DFT results

## AgLaZnIn2 (I4mm)
DFT-PBEsol results
mean density of states in a window of roughly ±0.2 eV centred on E_F: 0.517 states/eV per atom
arithmetic mean of the Voigt and Reuss shear moduli: 32.19 GPa
Young's modulus E in the Hill approximation: 84.25 GPa
elastic constant C11: 109.0 GPa
elastic constant C12: 42.06 GPa
elastic constant C13: 63.97 GPa